r2SCAN+rVV10 gives a Cl atom (bonded to Hf of the surface) of reacted WCl6 (split into Cl5W (on Hf and O) and Cl (on Hf)) on amorphous HfO2 with a surface OH density of 6.7 nm⁻² (surface coverage 0.84 nm⁻²) (remark: one small patch, and a learned potential made the glass; other products may be lower) an interatomic distance of the Cl-Hf bond (adsorbate to substrate) of 2.50 Å and a vertical distance above the highest heavy atom of the adsorbate-free surface of 0.8 Å.